We ran r2SCAN+U+rVV10 on Cu2Mg2(PO4)2(OH)2·5H2O (C2/c) and found that its maximum local spin magnetic moment μ_spin within a sphere is 0.72 μB, its average spin splitting in the highest 1 eV of occupied states is 0.011 eV, its average spin splitting in the lowest 1 eV of unoccupied states is 0.003 eV and its energy of the lowest competing magnetic order relative to the lowest altermagnetic order is 0.0 meV per magnetic atom. When Fe4Rh15Cu (P4/mmm) is calculated with DFT-r2SCAN, the mean atomic volume is 13.4 Å3/atom. We ran DFT-r2SCAN on zirconium monoboride (Pnma, #62) and found that its N_4d(E_F) of Zr in states/(eV·Zr atom) is 0.93 and its N_2p(E_F) of B in states/(eV·B atom) is 0.15. We ran r2SCAN+rVV10 on LiBaGaSb₂ (I-4m2, #119) and found that its m_e* (∥ ab) is 0.17 mₑ and its electron effective mass m_e* along the c direction is 0.031 mₑ.